r²SCAN + T-matrix and Boltzmann transport predicts that Sr on Si's site in 4H-SiC [P63mc] (4H polytype, quasi-cubic (k) Si site, charge -2, no free-carrier scattering, 1e20 defects/cm³) (remark: this method missed its lab check on dopants that give free carriers; the defect's scattering is probably a little low) has a mean phonon-defect scattering rate τ⁻¹ at 2 THz from the force-constant perturbation VK alone of 0.87 ns⁻¹, a mean phonon-defect scattering rate τ⁻¹ at 3 THz from the force-constant perturbation VK alone of 6.5 ns⁻¹, a mean phonon-defect scattering rate τ⁻¹ at 4 THz from the force-constant perturbation VK alone of 70 ns⁻¹, a mean phonon-defect scattering rate τ⁻¹ at 6 THz from the force-constant perturbation VK alone of 170 ns⁻¹, a mean phonon-defect scattering rate τ⁻¹ at 8 THz from the force-constant perturbation VK alone of 140 ns⁻¹ and a mean phonon-defect scattering rate τ⁻¹ at 12 THz from the force-constant perturbation VK alone of 82 ns⁻¹.